In2Al2PAs3 (space group No. 35) was studied in PBEsol, where its formation energy equals -0.32 eV atom⁻¹.
Within rev-vdW-DF2, TiPdNiAl (space group No. 216) (remark: doubtful: it includes the strain energy of another functional's geometry) is found to have a formation energy of -0.66 eV atom⁻¹.